Calculated properties

NbWS<sub>3</sub>Se in P3m1, S<sub>W</sub>[0] defect, 24-atom cell, from the pure elements by PET-OMAD-S (machine-learned potential) (remark: doubtful: it includes the strain energy of another functional's geometry) -> defect formation energy 4.6 eV
PdGa5 in I4/mcm by optB88-vdW (remark: doubtful) -> electronic density of states near the Fermi level (within about 0.4 eV) 0.253 states/eV per atom
Ru<sub>3</sub>Sb(111) in Pm-3m, 6.8 Å film by DFT-r2SCAN -> work function Φ 4.5 eV
ordered Ga<sub>0.5</sub>Al<sub>0.5</sub>Sb(11-20) in R3m, 8.7 Å film by HSE06@PBE -> calculated minimum direct energy gap 1.541 eV
SnGe3 in Fmm2 by GFN1-xTB (tight binding) -> bulk modulus 65 GPa
Fe2CoNi in P4/mmm by DFT-PBEsol -> bulk modulus 180 GPa
FeCl2 in R-3m, sheet, 3 layers by rev-vdW-DF2 -> cleaving energy 0.2 J/m2
MgCd3O4 in Pm by DFT-PBEsol (remark: doubtful: the gap is so narrow that the bands may be inverted) -> m<sub>h</sub>* (harmonic average over directions) 0.242 m_e
reidite (zirconium silicate), v<sub>Zr</sub>[0] defect, 24-atom cell by DFT-PBE -> calculated largest spacing between adjacent energy levels near the Fermi level 3.583 eV, calculated energy separation between the highest filled and lowest empty states 0.000 eV; vs experiment: undoped ZrSiO4 (body-centred tetragonal, I41/amd): band gap 6.5 eV (approximate experimental value)
actinium dihydride(111) in Fm-3m, 16.9 Å film by DFT (LDA) -> electronic density of states near the Fermi level (within about 0.2 eV) 0.263 states/eV per atom
ordered ZnS<sub>0.5</sub>Te<sub>0.5</sub>(11-20) in P3m1, 4.0 Å film by DFT-HSE06 -> calculated minimum direct energy gap 3.912 eV
B<sub>2</sub>Te<sub>5</sub> in I4/m by PET-OMAD-S (machine-learned potential) -> enthalpy of formation 0.2 eV atom⁻¹
InGa3Se3S in P3m1, Cl substituting for Se (site 1 of 3), 1 in 12 by PBE+D3 (remark: doubtful: it includes the strain energy of another functional's geometry) -> energy of substitution 0.6 eV
Ti<sub>2</sub>Ag in I4/mmm by DFT-PBE -> electronic density of states near the Fermi level (within about 0.2 eV) 0.724 states/eV per atom, mean Fermi speed 3.327 10⁵ m/s
ferroelectric lithium niobate(11-20), 7.7 Å film by WC -> CBM depth below vacuum 4.3 eV; vs experiment: LiNbO3 (R3c): electron affinity 1.5 eV
rock-salt tin selenide in Fm-3m by DFT-PBE -> a 6.034 Å; vs experiment: a = 6.02 Å (cF8)
strontium hydride bromide in P4/nmm by DFT-PBEsol -> enthalpy of formation -1.5 eV atom⁻¹
GeO2, (001) film, about 7 Å thick, with Hf for the outermost Ge by DFT-PBE -> CBM depth below vacuum 2.4 eV
Ni<sub>3</sub>Ga<sub>4</sub> in C2/m by DFT-PBEsol -> electronic density of states near the Fermi level (within about 0.2 eV) 0.460 states/eV per atom
manganese selenide in R-3m, Al<sub>Mn</sub> defect, 1 in 14 by PBE+U (remark: doubtful: the moment doesn't fit the electron count, so bands are partly filled on this k-mesh) -> net μ<sub>spin</sub> per cell 4.446 Bohr magnetons, highest spin moment of any atom 4.540 Bohr magnetons
ordered Hf<sub>0.5</sub>Ti<sub>0.5</sub>GeSi(100) in C2, 6.5 Å film by DFT-PBEsol -> electronic density of states near the Fermi level (within about 0.2 eV) 0.584 states/eV per atom
ordered W<sub>0.5</sub>Mo<sub>0.5</sub>PCl in P3m1, under +2.25% of biaxial strain in the (0001) plane by PBE+D3(BJ) -> calculated largest spacing between adjacent energy levels near the Fermi level 0.395 eV, calculated energy separation between the highest filled and lowest empty states 0.395 eV
BaSr<sub>2</sub>Ti<sub>3</sub>O<sub>9</sub> in P-3m1 by DFT-PBE -> conduction-band effective mass 0.59 m_e
Pb<sub>4</sub>Sn<sub>3</sub>S<sub>2</sub>Se<sub>5</sub> in C2, Bi<sub>Sn</sub> defect (next to 6 Se), 1 in 6 by DFT-r2SCAN -> calculated energy separation between the highest filled and lowest empty states 0.000 eV
SiSSe in P3m1, Al substituting for Si, 1 in 9 by PBEsol+D3(BJ) (remark: doubtful: the moment doesn't fit the electron count, so bands are partly filled on this k-mesh) -> calculated largest spacing between adjacent energy levels near the Fermi level 0.498 eV, calculated energy separation between the highest filled and lowest empty states 0.000 eV
TaWSe<sub>4</sub> in C2/m by rVV10 (remark: doubtful: it includes the strain energy of another functional's geometry) -> enthalpy of formation -0.5 eV atom⁻¹
NaCu<sub>2</sub> in Fd-3m, v<sub>Cu</sub>[0] defect, 48-atom cell by DFT (LDA) -> electronic density of states near the Fermi level (within about 0.4 eV) 0.263 states/eV per atom
Sn<sub>2</sub>PtS<sub>2</sub>Se<sub>4</sub> in Cm, two-dimensional (2D) nanosheet, 1 layer by PBE+D3(BJ) -> CBM depth below vacuum 4.7 eV
Sr2MgH6 in P-3m1, (10-10) surface, 9.4 Å film by DFT-PBE -> CBM depth below vacuum 1.2 eV
vanadium dioxide(R), (100) facet, 11.4 Å film by PBE+U (remark: doubtful) -> electronic density of states near the Fermi level (within about 0.2 eV) 0.512 states/eV per atom
GeSiN<sub>2</sub>O in Cm, v<sub>O</sub>[0] defect, under -1.5% of biaxial strain in the (001) plane (on the ordered crystal's own axes), 35-atom cell, from the pure elements by DFT-r2SCAN (remark: doubtful: it includes the strain energy of another functional's geometry) -> defect formation energy 4.5 eV
WMn<sub>2</sub>B<sub>4</sub>(010) in Immm, 7.7 Å film by DFT-PBEsol -> net magnetization 0.6 μ_B/atom